Calculated properties

Calculations on ordered Sc-for-Ga substitution (1 per 2 Ga sites) in GaN [P63mc] (WZ, GaScN2 cell, P3m1, net charge 0, full Sc (0001) planes, pure shear on the (10-10)[-12-10] slip system, other σ_ij relaxed) with DFT (r2SCAN) yield a smallest gallium–nitrogen separation at maximum stress between atoms that were neighbours at zero strain of 1.94 Å, a longest Ga-N distance at maximum stress among pairs that are neighbours in the undeformed lattice of 2.09 Å, a smallest scandium–nitrogen separation at maximum stress between atoms that were neighbours at zero strain of 2.04 Å and a longest Sc-N distance at maximum stress among pairs that are neighbours in the undeformed lattice of 2.14 Å.